First-principles data

Crystal & Space group & Method & Result \\
\hline
Mg$_{3}$CoRh$_{2}$Sn$_{3}$ & P-62m & r²SCAN & average spin moment per Co atom including induced moments 0.77 μB \\
VSn$_{2}$ & I4/mcm & r²SCAN & average spin moment per V atom including induced moments 2.34 μB \\